First-principles data

HSE06+SOC run on IrPTe (space group Pbca), holes finished: Seebeck coefficient at 600 K (doping 1e+18 per cm³) = 660 μV/K, Seebeck coefficient at 600 K (doping 1e+19 per cm³) = 462 μV/K, Seebeck coefficient at 600 K (doping 1e+20 per cm³) = 267 μV/K, Seebeck coefficient at 600 K (doping 1e+21 per cm³) = 90 μV/K
r2SCAN+SOC run on Bi₃GaO₆ (space group Cmc2₁), holes finished: Seebeck coefficient at 600 K (doping 1e+18 per cm³) = 807 μV/K, Seebeck coefficient at 600 K (doping 1e+19 per cm³) = 609 μV/K, Seebeck coefficient at 600 K (doping 1e+20 per cm³) = 412 μV/K, Seebeck coefficient at 600 K (doping 1e+21 per cm³) = 223 μV/K
r2SCAN+SOC run on PbZrS3 (space group Pnma), electrons finished: Seebeck coefficient at 600 K (doping 1e+18 per cm³) = -695 μV/K, Seebeck coefficient at 600 K (doping 1e+19 per cm³) = -497 μV/K, Seebeck coefficient at 600 K (doping 1e+20 per cm³) = -300 μV/K, Seebeck coefficient at 600 K (doping 1e+21 per cm³) = -111 μV/K
r2SCAN+SOC run on Ca₃MgSe₄ (space group P4/mmm), holes finished: Seebeck coefficient at 600 K (doping 1e+18 per cm³) = 583 μV/K, Seebeck coefficient at 600 K (doping 1e+19 per cm³) = 385 μV/K, Seebeck coefficient at 600 K (doping 1e+20 per cm³) = 197 μV/K, Seebeck coefficient at 600 K (doping 1e+21 per cm³) = 59 μV/K
HSE06+SOC run on NbVO₅ (space group Pnma), holes finished: Seebeck coefficient at 600 K (doping 1e+18 per cm³) = 745 μV/K, Seebeck coefficient at 600 K (doping 1e+19 per cm³) = 547 μV/K, Seebeck coefficient at 600 K (doping 1e+20 per cm³) = 349 μV/K, Seebeck coefficient at 600 K (doping 1e+21 per cm³) = 157 μV/K
HSE06+SOC run on NaCu₂NbS₄ (space group Ama2), n-type carriers finished: Seebeck coefficient at 600 K (doping 1e+18 per cm³) = -700 μV/K, Seebeck coefficient at 600 K (doping 1e+19 per cm³) = -502 μV/K, Seebeck coefficient at 600 K (doping 1e+20 per cm³) = -306 μV/K, Seebeck coefficient at 600 K (doping 1e+21 per cm³) = -127 μV/K
r2SCAN+SOC run on AlSiP₃ (space group Pnma), n-type carriers (remark: The undoped crystal's own electrons and holes change the coefficient by 10 μV/K or more up to 10¹⁸ per cm³ at 600 K and up to 10¹⁹ at 900 K, and the second set's often at heavier doping and lower temperature too. Those values hang on the gap, and on giving electrons and holes the same relaxation time. r2SCAN usually makes a gap too narrow. HSE06 gives these bands a gap of 0.87 eV) finished: Seebeck coefficient at 600 K (doping 1e+18 per cm³) = -422 μV/K, Seebeck coefficient at 600 K (doping 1e+19 per cm³) = -300 μV/K, Seebeck coefficient at 600 K (doping 1e+20 per cm³) = -128 μV/K
r2SCAN+SOC run on AuGeP (space group C2), holes (remark: The undoped crystal's own electrons and holes change the coefficient by 10 μV/K or more up to 10¹⁸ per cm³ at 600 K and up to 10¹⁹ at 900 K, and the second set's often at heavier doping and lower temperature too. Those values hang on the gap, and on giving electrons and holes the same relaxation time. r2SCAN usually makes a gap too narrow. HSE06 gives these bands a gap of 0.57 eV) finished: Seebeck coefficient at 600 K (doping 1e+18 per cm³) = 303 μV/K, Seebeck coefficient at 600 K (doping 1e+19 per cm³) = 388 μV/K, Seebeck coefficient at 600 K (doping 1e+20 per cm³) = 216 μV/K, Seebeck coefficient at 600 K (doping 1e+21 per cm³) = 86 μV/K
HSE06+SOC run on SrNH (space group Pnma), holes finished: Seebeck coefficient at 600 K (doping 1e+18 per cm³) = 661 μV/K, Seebeck coefficient at 600 K (doping 1e+19 per cm³) = 464 μV/K, Seebeck coefficient at 600 K (doping 1e+20 per cm³) = 278 μV/K, Seebeck coefficient at 600 K (doping 1e+21 per cm³) = 135 μV/K
HSE06+SOC run on CoSbP (space group P2₁/c), holes finished: Seebeck coefficient at 600 K (doping 1e+18 per cm³) = 166 μV/K, Seebeck coefficient at 600 K (doping 1e+19 per cm³) = 285 μV/K, Seebeck coefficient at 600 K (doping 1e+20 per cm³) = 160 μV/K, Seebeck coefficient at 600 K (doping 1e+21 per cm³) = 70 μV/K
HSE06+SOC run on Ag₂PdCl₄ (space group Cmce), holes finished: Seebeck coefficient at 600 K (doping 1e+18 per cm³) = 686 μV/K, Seebeck coefficient at 600 K (doping 1e+19 per cm³) = 489 μV/K, Seebeck coefficient at 600 K (doping 1e+20 per cm³) = 298 μV/K, Seebeck coefficient at 600 K (doping 1e+21 per cm³) = 134 μV/K
r2SCAN+SOC run on AgGaSiO₄ (space group I4̄), holes (remark: The holes are so heavy that they may hop rather than move in bands, which the calculation assumes) finished: Seebeck coefficient at 600 K (doping 1e+18 per cm³) = 833 μV/K, Seebeck coefficient at 600 K (doping 1e+19 per cm³) = 635 μV/K, Seebeck coefficient at 600 K (doping 1e+20 per cm³) = 436 μV/K, Seebeck coefficient at 600 K (doping 1e+21 per cm³) = 238 μV/K
HSE06+SOC run on orthorhombic Bi₂SiO₅ (space group Cmc2₁), holes finished: Seebeck coefficient at 600 K (doping 1e+18 per cm³) = 693 μV/K, Seebeck coefficient at 600 K (doping 1e+19 per cm³) = 495 μV/K, Seebeck coefficient at 600 K (doping 1e+20 per cm³) = 301 μV/K, Seebeck coefficient at 600 K (doping 1e+21 per cm³) = 132 μV/K
r2SCAN+SOC run on LiTaO₃ (space group P1̄), holes finished: Seebeck coefficient at 600 K (doping 1e+18 per cm³) = 790 μV/K, Seebeck coefficient at 600 K (doping 1e+19 per cm³) = 591 μV/K, Seebeck coefficient at 600 K (doping 1e+20 per cm³) = 393 μV/K, Seebeck coefficient at 600 K (doping 1e+21 per cm³) = 200 μV/K
HSE06+SOC run on Sc₂GeO₅ (space group C2/c), holes finished: Seebeck coefficient at 600 K (doping 1e+18 per cm³) = 754 μV/K, Seebeck coefficient at 600 K (doping 1e+19 per cm³) = 556 μV/K, Seebeck coefficient at 600 K (doping 1e+20 per cm³) = 357 μV/K, Seebeck coefficient at 600 K (doping 1e+21 per cm³) = 150 μV/K
r2SCAN+SOC run on La₂GeMoO₈ (space group I4̄), n-type carriers finished: Seebeck coefficient at 600 K (doping 1e+18 per cm³) = -764 μV/K, Seebeck coefficient at 600 K (doping 1e+19 per cm³) = -565 μV/K, Seebeck coefficient at 600 K (doping 1e+20 per cm³) = -367 μV/K, Seebeck coefficient at 600 K (doping 1e+21 per cm³) = -174 μV/K